Calculated properties

a-SiO2 with an OH site density of 4.1 sites/nm², reaction acetone → C3H6O* (in which the surface's O-Si bond parts), 1.45 nm² of surface per supercell by r2SCAN+rVV10 (remark: one patch of a glass that a learned potential made; the slab has a lower form) => C-O distance at the transition state (a bond that the reaction forms) 1.89 Å, O-Si distance at the transition state (a bond that the reaction forms) 1.80 Å, O-Si distance at the transition state (a bond that the reaction breaks) 1.94 Å, lower bound on the transition state's imaginary frequency 224 cm-1
pristine Ru(0001), reaction C4H7O2* → C4H7O* + O* at a full inhibitor layer of butanoic acid (bound by nPrCOOH → C4H7O2* + ½ H2; 6.3 per nm²), 1.57 nm² of surface per supercell by r2SCAN+rVV10 => C-O distance at the transition state (a bond that the reaction breaks) 1.75 Å, lower bound on the transition state's imaginary frequency 408 cm-1, zero-point correction to the activation barrier -0.09 eV
monoclinic ZrO2(-111), hydroxylated (4.5 bridging OH per nm²), reaction Ru(tmm)(CO)3 → RuC7H6O3* (in which its C bonds to the surface's O; Ru(tmm)(CO)3 = tricarbonyl(trimethylenemethane)ruthenium), 1.33 nm² of surface per supercell by r2SCAN+rVV10 => C-O distance at the transition state (a bond that the reaction forms) 1.72 Å, lower bound on the transition state's imaginary frequency 201 cm-1
bare TiN(100), reaction CHO2* → CHO* + O* at a full inhibitor layer of HCOOH (bound by HCOOH → CHO2* + ½ H2; 5.6 per nm²), 1.78 nm² cell by r2SCAN+rVV10 => C-O distance at the transition state (a bond that the reaction breaks) 1.94 Å, lower bound on the transition state's imaginary frequency 290 cm-1
a-HfO2 with an OH site density of 6.7 sites/nm², reaction EtI → I* + C2H5* (EtI = iodoethane), 1.19 nm² of surface per supercell by r2SCAN+rVV10 (remark: one patch of a glass that a learned potential made) => C-O distance at the transition state (a bond that the reaction forms) 2.12 Å, I-Hf distance at the transition state (a bond that the reaction forms) 3.19 Å, C-I distance at the transition state (a bond that the reaction breaks) 2.80 Å, lower bound on the transition state's imaginary frequency 367 cm-1, zero-point correction to the transition-state energy (relative to the separated reactants) -0.01 eV